Computed values

With r2SCAN, we obtain for Li2Ga2S3Se (space group C2) (applied [001]–[010] shear of +4.5%) a static dielectric constant ε0 of 8. With PET-MAD-S 1.6 (machine-learned potential), we obtain for Mg6SiAl (space group P4/mmm) (remark: without LO-TO splitting) a highest optical phonon frequency at Γ of 287 cm-1. Calculations on CaLaPtCu (space group P3m1) with PBEsol yield a ρ(300 K) of 37 micro-ohm cm. With PBEsol, we obtain for BaNi2P2 (space group I4/mmm) (at 3 GPa) (remark: without LO-TO splitting) a highest optical phonon frequency at Γ of 353 cm-1.